r2SCAN with semicore states predicts that an In atom (bonded to 5 O at 2.06 to 2.22 Å) in amorphous form of InGaZnO4 (sample 5, generated by quenching, no defect introduced) (remark: such values missed their lab check, which had only other elements; a learned potential made the glass; the sign means little, as η is near 1) has a C_Q(¹¹⁵In) of 239 MHz.

HSE06 on r2SCAN geometries predicts that an In atom (bonded to 6 O; 2.89 Å from the defect) at interstitial H (charge +1; as a hydroxyl; nearest metals Zn at 2.5 Å, Zn at 2.7 Å, Zn at 2.8 Å, In at 2.9 Å and Ga at 3.6 Å) in amorphous indium gallium zinc oxide with an atomic ratio of In:Ga:Zn = 4:2:3 (remark: such values missed their lab check, which had only other elements; a learned potential made the glass) has a C_Q(¹¹⁵In) of -172 MHz.

LAK on r2SCAN geometries predicts that an In atom (bonded to 5 O; 3.66 Å from the defect) at an O vacancy holding one H (charge +1; as H on metal; the missing O was bonded to 1 In and 3 Zn; nearest metals Zn at 1.7 Å, In at 2.2 Å, Zn at 2.4 Å, Zn at 2.5 Å and In at 3.3 Å) in a-InZnO (In:Zn = 1:1) (remark: such values missed their lab check, which had only other elements; a learned potential made the glass) has a C_Q(¹¹⁵In) of -111 MHz.

DFT-r2SCAN predicts that an In atom (bonded to 5 O at 2.11 to 2.25 Å) in amorphous In-Zn oxide (In:Zn = 1:2) (defect-free, quenched sample 1) (remark: such values missed their lab check, which had only other elements; a learned potential made the glass) has a C_Q(¹¹⁵In) of 257 MHz and an EFG tensor asymmetry of 0.66.

LAK on r2SCAN geometries gives an In atom (bonded to 5 O and 1 H; to 5 O without the defect; 1.97 Å from the defect) at an O vacancy holding one H (charge -1; as H on metal; the missing O was bonded to 1 In, 2 Ga and 1 Zn; nearest metals Zn at 1.8 Å, In at 2.2 Å, Ga at 2.4 Å, Ga at 3.1 Å and Zn at 3.4 Å) in amorphous indium gallium zinc oxide with an atomic ratio of In:Ga:Zn = 1:2:1 (remark: such values missed their lab check, which had only other elements; a learned potential made the glass; it may ionize in a larger cell; metals trap two of the electrons, and in HSE06 such forms are almost never as stable as charge +1) a C_Q(¹¹⁵In) of 204 MHz.

HSE06 on r2SCAN geometries gives an In atom (bonded to 5 O and 1 H; to 6 O without the defect; 2.06 Å from the defect) at an O vacancy holding two H (charge 0; as two H on metals; the missing O was bonded to 2 In and 1 Zn; nearest metals In at 2.1 Å, In at 2.1 Å, Zn at 2.2 Å, In at 3.2 Å and Zn at 3.2 Å) in amorphous indium gallium zinc oxide with an atomic ratio of In:Ga:Zn = 5:1:3 (remark: such values missed their lab check, which had only other elements; a learned potential made the glass) a C_Q(¹¹⁵In) of -169 MHz.

HSE06 on r2SCAN geometries gives an In atom (neighbours O at 2.08, 2.12, 2.18, 2.30, 2.31 and 2.36 Å; nearest metal Ga at 3.01 Å; 2.6 Å from the defect) at interstitial H (charge +1; as a hydroxyl; nearest metals In at 2.6 Å, In at 2.8 Å, Ga at 2.8 Å, In at 2.9 Å and Ga at 3.1 Å) in amorphous indium gallium zinc oxide with an atomic ratio of In:Ga:Zn = 2:1:1 (remark: such values missed their lab check, which had only other elements; a learned potential made the glass) a C_Q(¹¹⁵In) of 173 MHz and an EFG tensor asymmetry of 0.41.

LAK on r2SCAN geometries predicts that an In atom (bonded to 5 O; 3.14 Å from the defect) at interstitial H (charge +1; as a hydroxyl; nearest metals Ga at 2.5 Å, Zn at 2.6 Å, In at 2.7 Å, In at 2.9 Å and In at 3.1 Å) in amorphous In-Ga-Zn oxide (In:Ga:Zn = 3:1:1) (remark: such values missed their lab check, which had only other elements; a learned potential made the glass) has a C_Q(¹¹⁵In) of 200 MHz.

DFT-r2SCAN predicts that an In atom (bonded to 5 O; 2.98 Å from the defect) at an O vacancy holding two H (charge +2; as one H on metal and a hydroxyl; the missing O was bonded to 1 In and 2 Zn; nearest metals Zn at 1.9 Å, In at 2.2 Å, Zn at 2.4 Å, In at 3.1 Å and Zn at 3.6 Å) in amorphous In-Ga-Zn oxide (In:Ga:Zn = 2:1:3) (remark: such values missed their lab check, which had only other elements; a learned potential made the glass) has a C_Q(¹¹⁵In) of -273 MHz and an EFG tensor asymmetry of 0.58.

DFT-r2SCAN predicts that an In atom (bonded to 4 O; 3.06 Å from the defect) at an O vacancy (charge 0; the missing O was bonded to 3 In; nearest metals In at 1.8 Å, In at 2.3 Å, In at 2.3 Å, In at 3.1 Å and In at 3.6 Å) in amorphous indium gallium zinc oxide with an atomic ratio of In:Ga:Zn = 10:1:1 (remark: such values missed their lab check, which had only other elements; a learned potential made the glass; it may ionize in a larger cell) has a C_Q(¹¹⁵In) of 185 MHz and an EFG tensor asymmetry of 0.39.

LAK on r2SCAN geometries predicts that an In atom (bonded to 5 O; 3.28 Å from the defect) at interstitial H (charge -1; as H on metal; nearest metals In at 1.8 Å, Ga at 2.2 Å, Zn at 2.3 Å, In at 3.1 Å and In at 3.3 Å) in amorphous indium gallium zinc oxide with an atomic ratio of In:Ga:Zn = 3:1:2 (remark: such values missed their lab check, which had only other elements; a learned potential made the glass; usually not the lowest form at this charge; the sign means little, as η is near 1) has a C_Q(¹¹⁵In) of -160 MHz.

HSE06 on r2SCAN geometries gives an In atom (bonded to 6 O; 3.40 Å from the defect) at interstitial H (charge +1; as a hydroxyl; nearest metals Zn at 2.5 Å, Zn at 2.6 Å, In at 2.8 Å, Zn at 2.9 Å and Zn at 3.0 Å) in amorphous indium gallium zinc oxide with an atomic ratio of In:Ga:Zn = 2:1:2 (remark: such values missed their lab check, which had only other elements; a learned potential made the glass) a C_Q(¹¹⁵In) of -168 MHz.

DFT-r2SCAN gives an In atom (bonded to 5 O; 2.97 Å from the defect) at interstitial H (charge +1; as a hydroxyl; nearest metals Ga at 2.5 Å, Zn at 2.5 Å, In at 3.0 Å, Ga at 3.4 Å and In at 3.4 Å) in amorphous In-Ga-Zn oxide (In:Ga:Zn = 1:4:1) (remark: such values missed their lab check, which had only other elements; a learned potential made the glass) a C_Q(¹¹⁵In) of 223 MHz and an EFG tensor asymmetry of 0.59.

LAK on r2SCAN geometries predicts that an In atom (bonded to 6 O; 3.97 Å from the defect) at an O vacancy holding one H (charge +1; as H on metal; the missing O was bonded to 2 In and 1 Ga; nearest metals In at 1.8 Å, In at 2.0 Å, Ga at 2.8 Å, In at 3.6 Å and Ga at 3.7 Å) in amorphous In-Ga oxide (In:Ga = 1:1) (remark: such values missed their lab check, which had only other elements; a learned potential made the glass; includes a lasting rearrangement of the glass) has a C_Q(¹¹⁵In) of 237 MHz.

LAK on r2SCAN geometries predicts that an In atom (bonded to 6 O; 2.71 Å from the defect) at interstitial H (charge -1; as a hydroxyl; nearest metals In at 2.6 Å, In at 2.7 Å, In at 2.7 Å, In at 2.8 Å and In at 2.9 Å) in amorphous In2O3 (remark: such values missed their lab check, which had only other elements; a learned potential made the glass; it may ionize in a larger cell; metals trap two of the electrons, and in HSE06 such forms are almost never as stable as charge +1) has a C_Q(¹¹⁵In) of 248 MHz.

LAK on r2SCAN geometries predicts that an In atom (bonded to 6 O; to 5 O without the defect; 2.72 Å from the defect) at interstitial H (charge +1; as a hydroxyl; nearest metals Zn at 2.3 Å, In at 2.6 Å, Ga at 2.7 Å, In at 2.7 Å and In at 2.9 Å) in amorphous indium gallium zinc oxide with an atomic ratio of In:Ga:Zn = 4:1:1 (remark: such values missed their lab check, which had only other elements; a learned potential made the glass; includes a lasting rearrangement of the glass) has a C_Q(¹¹⁵In) of 294 MHz.